wurtzite AlN co-doped with Zn (4.17% of cation sites) and Sn (4.17% of cation sites) (unstressed, one Al44Zn2Sn2N48 SQS, uniform polarity inversion across the flat-layer hexagonal state) was studied in r²SCAN+rVV10, where its V‡ per cation site equals 20.00 Å³, its lattice parameter ratio c/a of the transition-state structure equals 1.288 and its calculated band gap (at the transition state) equals 3.2 eV.

a regular Si-Si bond with added O near the interface of SiO2 on Si0.75Ge0.25(001) strained to Si (depth in Si0.75Ge0.25 = 1.6 Å, relative to interface 1) was studied in r2SCAN (remark: one site in one model; shallow levels aren't counted), where its charge state stable throughout the band gap of Si0.75Ge0.25 equals 0.00 e.

the gas-phase oxidative addition MoHCp(CO)2 + H2O → MoH2Cp(OH)(CO)2 was studied in ωB97M-V//ωB97X-D3(BJ), where its Eckart tunneling correction factor for the highest transition state at 100 °C equals 2.9, its Eckart tunneling correction factor for the highest transition state at 200 °C equals 1.9, its Eckart tunneling correction factor for the highest transition state at 300 °C equals 1.6 and its Eckart tunneling correction factor for the highest transition state at 400 °C equals 1.4.

Within r2SCAN, Cl solute at the Σ5(210)[001] STGB in bcc W (areal solute density 1/0.90 nm⁻²) (remark: not checked against measurements; the fracture surfaces are metastable) is found to have an E(solute at its most stable site on either fracture surface) − E(solute on a substitutional site in bulk W) of -8.07 eV.

Within r²SCAN+rVV10, the reaction PH2C(CH3)3(g) → PHC(CH3)3* + H* (dissociative adsorption; PHC(CH3)3 goes to the Ga atom and H to the P atom) at two bonded surface atoms (bare Ga and bare P) on bare GaP (110) surface (1.25 nm² surface cell) is found to have a TS bond length of the new P-Ga bond of 2.37 Å, a TS bond length of the new H-P bond of 1.65 Å, a TS bond length of the scissile P-H bond of 1.83 Å and a TS imaginary frequency (lower bound) of 799 1/cm.

a shorted capacitor of wurtzite ZnO (0001) between Ti-ended TiN(111) electrodes (8 cation planes thick, rock-salt TiN strained to fit the film, single domain, at the interface that the polarization points toward) was studied in r²SCAN+rVV10 (remark: not checked against measurements; an interface reacted; the film reconstructed here), where its distance between the film's outermost cation plane and the first electrode plane equals 2.53 Å, its Δz_buckling (first electrode layer) equals 0.12 Å, its Bader charge per unit area of the electrode half nearer the interface equals 9.11 e/nm², its average atoms-in-molecules (AIM) charge q(O) of the film's outermost oxygen equals -1.27 e and its signed distance from the film's outermost cation plane to its outermost oxygen atom (outward positive) equals 1.42 Å.

gaseous P(NEtMe)2(OH) (name: bis(ethylmethylamino)(hydroxy)phosphine) was studied in binary-encounter-Bethe (BEB) theory on G0W0 levels//ωB97X-D3(BJ) (remark: this method missed its lab check), where its maximum total electron-impact ionization cross section equals 28.5 Å².

Sn at the coincidence interface of Rh(111) with N-terminated TiN(111) (one solute atom per 1.00 nm², matched at 16:13 surface cells, rotated by 13.9°, TiN strained by -0.4% and -0.4%) was studied in PBEsol (remark: the same calculation in r2SCAN missed its lab check; an idealized interface, with no sites tried inside the TiN), where its Rice-Wang embrittlement energy per solute atom, signed negative for embrittlers and positive for cohesion enhancers, solute ending up on the Rh fracture surface equals -1.38 eV.

An In atom (with a share of the trapped electrons; neighbours O at 2.09, 2.11 and 2.25 Å; nearest metal Zn at 2.56 Å; 2.18 Å from the defect) at an O vacancy holding one H (charge -1; as H on metal; the missing O was bonded to 2 In, 1 Ga and 1 Zn; nearest metals Ga at 2.1 Å, In at 2.2 Å, Zn at 2.2 Å, In at 2.4 Å and Zn at 3.2 Å) in non-crystalline In–Ga–Zn oxide with [In]:[Ga]:[Zn] = 1:3:2 was studied in HSE06 ΔSCF on r²SCAN geometries (remark: not checked against measurements; a learned potential made the glass; it may ionize in a larger cell; metals trap two of the electrons, and in HSE06 such forms are almost never as stable as charge +1; without the cell's charged background, about 0.2 eV higher per unit of positive charge), where its In 3d core-level binding energy shift relative to the In average in the defect-free film equals -0.99 eV.

Within LC-ωPBE-D3(BJ)/SMD//B3LYP-D4, the aqueous cleavage of the Si-O bond of Si(C2H5)(CH3)2-OSiH3 (a cluster model of a silylated oxide or low-k film) by acid hydrolysis with H3O⁺ (microsolvated by 3 extra waters, 1 mol/L etchant, associative route, not the most favorable path found) (remark: this method missed its lab check; probably too high, as the hydronium must stay beside the bond) is found to have an effective activation Gibbs energy at 25 °C (maximum rise above the lowest preceding minimum, reactants included) of 104.3 kJ mol⁻¹.

Within optB88-vdW//rev-vdW-DF2, the surface reaction RhCl(CO)2(ads) + H(ads) → Rh(CO)2(ads) + HCl(ads) on Rh(211) bearing 11.2 preadsorbed H per nm² (1.07 nm² surface supercell) (remark: the same calculation in rev-vdW-DF2 missed its lab check on clean surfaces' barriers; the barrier may be too low, as DFT didn't follow the whole path; DFT didn't follow the whole path) is found to have an Ea relative to separately adsorbed reactants of 1.34 eV.

Within r²SCAN+rVV10, one triplet O2 molecule in amorphous-phase Ta2O5 (at rest in the deepest energy well of a single cell, centered 2.45 Å from the closest atom of the undisturbed matrix, with a closest O–O contact of 2.60 Å) (remark: a learned potential made the glass; the search can miss sites where the gas takes an electron or reacts) is found to have a net Bader charge on the molecule of -0.06 e, a molecular spin population as a fraction of that of the isolated molecule of 0.97, a length of the intramolecular bond (r_intra) of 1.224 Å, a maximum atomic displacement of the glass of 0.23 Å and a glass strain energy of 0.09 eV.

Within r2SCAN, Ti at the Σ17 (530)[001] symmetric tilt grain boundary in bcc Mo (substituting for Mo, 1.15 solute atoms per nm²) (remark: the solute's site lies off the boundary plane) is found to have a shortest Ti–Mo interatomic distance of 2.68 Å, a q_Bader(Ti solute) of 1.22 e and a solute-induced expansion normal to the boundary (relative to the clean boundary) of 0.00 Å.

An F atom (bonded to Xe, and to Ti of the surface) of intact adsorbed XeF2 on hydroxylated anatase TiO2(001) slab with 4.7 terminally bound OH per nm² of surface (adsorbed at an areal density of 0.78/nm²) was studied in HSE06 ΔSCF on r²SCAN+rVV10 geometries (remark: its lab check passed, but had no case like this; the real surface's full reconstruction is left out; at best metastable, as a reacted form is lower; less sure, as electrons probably drifted into a level that the hole pulls down), where its F 1s binding energy (referenced to the vacuum level of the adsorbate-free surface, calibrated to one measured line) equals 690.68 eV.

Within RPBE on r²SCAN geometries, a substitutional Cd impurity at the Ta site (Cd_Ta) in trigonal tantalum hemicarbide (space group P-3m1) (rich limits from the elemental reference phases or the onset of spontaneous vacancy formation, neglecting secondary compound phases) (remark: not checked against measurements) is found to have a heat of solution of bulk cadmium at the Ta-rich limit of 3.77 eV and a heat of solution of bulk cadmium at the C-rich limit of 2.78 eV.

the gas-phase insertion Sn(CH3)4 + GeH2 → Sn(GeH2CH3)(CH3)3 was studied in PW6B95-D3(BJ)//ωB97X-D3(BJ), where its enthalpy change from reactants to products at 298 K equals -199.0 kJ mol⁻¹.

An O atom (bonded to 2 Si at 1.60 to 1.62 Å with an angle of 131°; 5.0 Å from the defect's centre; 2.5 Å into the amorphous SiO2 from the SiO2/Hf0.5Zr0.5O2 interface nearest the channel's lower face) at an O vacancy (charge +2; 0.9 Å into the amorphous Hf0.5Zr0.5O2 from the SiO2/Hf0.5Zr0.5O2 interface nearest the channel's lower face) in a stack of Hf0.5Zr0.5O2/SiO2 on Si(001) was studied in PBEsol ΔSCF on HSE06 geometries (remark: atoms' shifts narrowly missed their lab check; one small model of the interface; includes a wider rearrangement of the stack; atoms move off their sites), where its defect-induced shift in the O 1s binding energy of the same atom equals -0.25 eV, its O 1s binding-energy shift excluding final-state screening, vs. the same atom with no defect equals -0.38 eV and its contribution of final-state screening to the oxygen 1s XPS shift compared with the same atom without the defect equals 0.13 eV.

Within transition-state theory on r²SCAN+rVV10, Sb adatom at a close-packed Cu(100) step (remark: this method missed its lab check on barriers) is found to have a hopping rate per path for step descent at 25 °C of 1e-08 s⁻¹, a hopping rate per path for step descent at 100 °C of 0.00013 s⁻¹, a hopping rate per path for step descent at 250 °C of 5.9 s⁻¹ and a hopping rate per path for step descent at 400 °C of 2300 s⁻¹.

Within r²SCAN on HSE06 geometries, the O-O pair (O_i–O_i) in cubic yttria (charge +1, spin 1/2, about C1 symmetry, nucleus: O with 1 O at 1.32 Å and 2 Y at 2.30 to 2.32 Å, part of the defect and with the most spin) is found to have a ¹⁷O quadrupolar coupling constant CQ of 14.4 MHz and a Voronoi spin population of the atom of 0.497 electrons.

Within r2SCAN, cubic copper iodide (space group F-43m) (sheared along [11-2] on (111), cell otherwise free to relax) is found to have a shear modulus G at small strain of 11.5 GPa.

Within PBEsol on HSE06 geometries, the C-Cu pair (C_O–Cu_i) in α-quartz silicon dioxide (charge +2, spin 1/2, about C1 symmetry, nucleus: Si with 3 O at 1.59 to 1.60 Å and 1 C at 1.85 Å, 1.85 Å from the atom with the most spin) (remark: may be spin-contaminated) is found to have a Voronoi spin population of the atom of 0.014 electrons.

gaseous SiMe3(iBu) (name: isobutyltrimethylsilane) was studied in binary-encounter-Bethe (BEB) theory on G0W0 levels//ωB97X-D3(BJ) (remark: not checked against measurements), where its electron-impact ionisation rate coefficient for Maxwellian electrons at kT = 2 eV equals 4.6e-16 m³/s, its electron-impact ionisation rate coefficient for Maxwellian electrons at kT = 3 eV equals 4.4e-15 m³/s, its electron-impact ionisation rate coefficient for Maxwellian electrons at kT = 5 eV equals 3.2e-14 m³/s and its electron-impact ionisation rate coefficient for Maxwellian electrons at kT = 10 eV equals 1.7e-13 m³/s.

B on C's site next to interstitial H in 4H-SiC (space group P63mc) (on the quasi-cubic site of C, net spin 1 μB at charge -1 and 0 μB at charge -2) was studied in r2SCAN (remark: one charge is never the lowest (negative U); the pair isn't bound at some charges; one vibration describes it poorly; such values missed their lab check), where its Huang–Rhys factor in charge state -1, starting from the geometry of charge state -2 equals 9.0, its effective phonon frequency ħΩ for charge state -1 in the -1/-2 configuration coordinate diagram equals 99 meV, its effective phonon frequency ħΩ for charge state -2 in the -1/-2 configuration coordinate diagram equals 103 meV and its FWHM at 0 K of the luminescence from hole capture by a centre of charge -2 equals 0.44 eV.

Within HSE06, substitutional F on the O site in amorphous In-Ga-O (In:Ga = 1:5) (on a host O site, original nearest neighbours Ga (1.87 Å), Ga (1.89 Å) and In (2.13 Å)) (remark: a learned potential made the glass; not checked against measurements; one site in one model) is found to have a Fermi level, counted upwards from the conduction band minimum, at which the ion takes two electrons and parts into a neutral O vacancy and a distant ion (charge +1) of 0.41 eV.